DFT results

C-type (bixbyite) In₂O₃(111) without adsorbates, surface In atom (bonded to 5 O, and to O of the adsorbate; 0.9 Å below the adsorbate-free surface's top heavy atom; one of 2 alike) beside reacted acetylacetone (enol) (split into C5H7O2 (on In) and H (on O)), adsorbed at an areal density of 0.56/nm²
functional: HSE06 ΔSCF on r²SCAN+rVV10 geometries
remark: its calibration, in a metal, may not carry over; other products may be lower
core-level In 3d5/2 binding energy (from the vacuum level of the adsorbate-free surface, calibrated to one measured line): 449.53 eV